Calculated properties

We ran r2SCAN+rVV10 on MnCN2 [R-3m] and found that its rigidity modulus is 30 GPa and its E is 83 GPa.
We ran DFT-r2SCAN on Sc8NiCu2 [C2/m, no. 12] and found that its rigidity modulus is 36 GPa and its E is 93 GPa.
When Ce3Pd3Bi4 [I-43d] is calculated with r2SCAN+rVV10, the rigidity modulus is 28 GPa and the E is 75 GPa.
When K2B4O5(OH)4·H2O [P-1] is calculated with DFT-r2SCAN, the rigidity modulus is 14 GPa and the E is 37 GPa.
We ran DFT-r2SCAN on Mn3Fe3Ga2 [Pmmm] and found that its rigidity modulus is 64 GPa and its E is 163 GPa.
We ran r2SCAN+rVV10 on Ca3In2Cl8 [C2/m, no. 12] and found that its rigidity modulus is 4 GPa and its E is 12 GPa.
When Rh2CdGe [P4/mmm] is calculated with DFT-r2SCAN, the rigidity modulus is 64 GPa and the E is 172 GPa.
We ran DFT-r2SCAN on Y3AgN [Imma, no. 74] and found that its rigidity modulus is 46 GPa and its E is 118 GPa.